crystal	system	functional	remark	result
bare Ru(0001) surface	reaction HfCl4 → HfCl3* + Cl* at a full inhibitor layer of 2,2,6,6-tetramethyl-3,5-heptanedione (enol) (bound by Hthd → C11H19O2* + ½ H2; 1.9 per nm²), less one molecule per cell,, 1.57 nm² cell	r²SCAN+rVV10	not checked against measurements	apparent barrier (transition state vs. separated reactants) -2.84 eV; barrier height measured from the adsorbed state 0.21 eV; ΔE‡ shift of the TS level by the inhibitor (inhibited − uninhibited, best site on each) -0.02 eV; final-state energy with products adsorbed, relative to reactants at infinite separation -2.91 eV
amorphous SiO2 with 4.1 OH per nm²	reaction [CH3O3S]* + Hf(NMe2)4 → NMe2* + [CH3O3S]Hf(NMe2)3 (Hf(NMe2)4 = tetrakis(dimethylamido)hafnium) at a full inhibitor layer of methanesulfonic acid (bound by MeSO3H + OH* → CH3SO3* + H2O; 3.4 per nm²), 1.45 nm² cell	r²SCAN+rVV10	not checked against measurements; an unconfirmed saddle; one patch of a glass that a learned potential made; the slab has a lower form	apparent barrier (transition state vs. separated reactants) -0.19 eV; barrier height measured from the adsorbed state 0.71 eV
OH-terminated amorphous Al2O3 (7.2 OH nm⁻²)	reaction [C4H7O2]* + Mo(CO)6 → [C4H7O2]Mo(CO)5* + CO at a full inhibitor layer of butanoic acid (bound by nPrCOOH + OH* → C4H7O2* + H2O; 4.5 per nm²), 1.11 nm² cell	r²SCAN+rVV10	not checked against measurements; one patch of a glass that a learned potential made; the slab has a lower form	apparent barrier (transition state vs. separated reactants) 1.08 eV; barrier height measured from the adsorbed state 1.58 eV; final-state energy with products adsorbed, relative to reactants at infinite separation 0.79 eV; reaction energy from the separated reactants to the separated products 0.87 eV
OH-terminated amorphous HfO2 (6.7 OH nm⁻²)	reaction O-H* + Ru(EtCp)2 → O-Ru(EtCp)* + EtCpH (Ru(EtCp)2 = bis(ethylcyclopentadienyl)ruthenium) at a full inhibitor layer of acetic acid (bound by AcOH + OH* → C2H3O2* + H2O; 6.7 per nm²), less one molecule per cell,, 1.19 nm² cell	r²SCAN+rVV10	not checked against measurements; a surface atom is drawn up, over an unknown barrier; an unconfirmed saddle; one patch of a glass that a learned potential made	apparent barrier (transition state vs. separated reactants) 1.88 eV; barrier height measured from the adsorbed state 2.57 eV; ΔE‡ shift of the TS level by the inhibitor (inhibited − uninhibited, best site on each) 1.21 eV
amorphous Si3N4 film surface with NH2 and NH site densities of 4.3 and 4.3 nm⁻², respectively	reaction [C2H2N3]* + MoO2Cl2 → Cl* + [C2H2N3]MoO2Cl at a full inhibitor layer of 1,2,4-triazole (bound by triazole + NH2* → C2H2N3* + NH3; 3.4 per nm²), 1.16 nm² cell	HSE06-D3(BJ)//r²SCAN+rVV10	not checked against measurements; an unconfirmed saddle; its edge-sharing tetrahedra may be unusually reactive; one patch of a glass that a learned potential made; the slab has a lower form	apparent barrier (transition state vs. separated reactants) 0.47 eV; barrier height measured from the adsorbed state 1.80 eV
bare W(110) surface	reaction [C5H4N]* + Hf(NMe2)4 → NMe2* + [C5H4N]Hf(NMe2)3* (Hf(NMe2)4 = tetrakis(dimethylamido)hafnium) at a full inhibitor layer of pyridine (bound by pyridine → C5H4N* + ½ H2; 4.7 per nm²), less one molecule per cell,, 1.48 nm² cell	optB88-vdW//r²SCAN+rVV10	not checked against measurements; from a constrained structure, not a true saddle; the true top may be higher	apparent barrier (transition state vs. separated reactants) 0.70 eV; barrier height measured from the adsorbed state 1.73 eV
TiN(111), with a full layer of O in the places of the next N, and H on one O in three, carrying the product of O-H* + MoO2Cl2 → O-MoO2Cl* + HCl	reaction MoO2Cl* + H2 → MoHO2* + HCl, 0.93 nm² cell	rev-vdW-DF2//r²SCAN+rVV10	not checked against measurements; a structure isn't fully relaxed	apparent barrier (transition state vs. separated reactants) 1.61 eV; final-state energy with products adsorbed, relative to reactants at infinite separation 1.09 eV; energy of desorption of the volatile product 0.28 eV